Sr2AlVO6 (#225), temperature: 600, bands: hse06, doping: 21 by Boltzmann transport at a constant relaxation time (r2SCAN's bands fitted to HSE06's, with spin-orbit coupling) → Seebeck coefficient at 600 K and a hole concentration of 10²¹ cm⁻³ in the constant relaxation time approximation 206 μV/K, hole conductivity effective mass at p = 10²¹ cm⁻³ and 600 K 1.74 m_e, Fermi surface complexity factor at a hole concentration of 10²¹ cm⁻³ and 600 K 4.9, p-type PF_max (600 K, τ = 10 fs) 68.6 μW/(cm K²), doping-optimized p-type power factor along the most favorable axis at 600 K for a 10 fs scattering time 68.6 μW/(cm K²), ratio of the maximum p-type power factor along the best axis to the worst-axis power factor at the same carrier concentration and 600 K 1.0
Sr3NbON3 (R3m), temperature: 600, bands: hse06, doping: 21 by Boltzmann transport at a constant relaxation time (r2SCAN's bands fitted to HSE06's, with spin-orbit coupling) → Seebeck coefficient at 600 K and a hole concentration of 10²¹ cm⁻³ in the constant relaxation time approximation 80 μV/K, hole conductivity effective mass at p = 10²¹ cm⁻³ and 600 K 1.93 m_e, Fermi surface complexity factor at a hole concentration of 10²¹ cm⁻³ and 600 K 0.6, p-type PF_max (600 K, τ = 10 fs) 11.6 μW/(cm K²), doping-optimized p-type power factor along the most favorable axis at 600 K for a 10 fs scattering time 11.9 μW/(cm K²), ratio of the maximum p-type power factor along the best axis to the worst-axis power factor at the same carrier concentration and 600 K 1.1
Ti3Se2S4 (C2/m), temperature: 600, bands: hse06, doping: 21 by Boltzmann transport at a constant relaxation time (r2SCAN's bands fitted to HSE06's, with spin-orbit coupling) → Seebeck coefficient at 600 K and a hole concentration of 10²¹ cm⁻³ in the constant relaxation time approximation 43 μV/K, hole conductivity effective mass at p = 10²¹ cm⁻³ and 600 K 0.47 m_e, Fermi surface complexity factor at a hole concentration of 10²¹ cm⁻³ and 600 K 1.9, p-type PF_max (600 K, τ = 10 fs) 19.5 μW/(cm K²), doping-optimized p-type power factor along the most favorable axis at 600 K for a 10 fs scattering time 29.2 μW/(cm K²), ratio of the maximum p-type power factor along the best axis to the worst-axis power factor at the same carrier concentration and 600 K 30.1
CsCuH2 (C2/c), temperature: 600, bands: hse06, doping: 21 by Boltzmann transport at a constant relaxation time (r2SCAN's bands fitted to HSE06's, with spin-orbit coupling) → Seebeck coefficient at 600 K and a hole concentration of 10²¹ cm⁻³ in the constant relaxation time approximation 110 μV/K, hole conductivity effective mass at p = 10²¹ cm⁻³ and 600 K 1.30 m_e, Fermi surface complexity factor at a hole concentration of 10²¹ cm⁻³ and 600 K 1.9, p-type PF_max (600 K, τ = 10 fs) 29.0 μW/(cm K²), doping-optimized p-type power factor along the most favorable axis at 600 K for a 10 fs scattering time 74.3 μW/(cm K²), ratio of the maximum p-type power factor along the best axis to the worst-axis power factor at the same carrier concentration and 600 K 16.8
Cs2Ni3S4 (#70), temperature: 600, bands: hse06, doping: 21 by Boltzmann transport at a constant relaxation time (r2SCAN's bands fitted to HSE06's, with spin-orbit coupling) → Seebeck coefficient at 600 K and a hole concentration of 10²¹ cm⁻³ in the constant relaxation time approximation 115 μV/K, hole conductivity effective mass at p = 10²¹ cm⁻³ and 600 K 1.56 m_e, Fermi surface complexity factor at a hole concentration of 10²¹ cm⁻³ and 600 K 1.6, p-type PF_max (600 K, τ = 10 fs) 26.9 μW/(cm K²), doping-optimized p-type power factor along the most favorable axis at 600 K for a 10 fs scattering time 40.4 μW/(cm K²), ratio of the maximum p-type power factor along the best axis to the worst-axis power factor at the same carrier concentration and 600 K 1000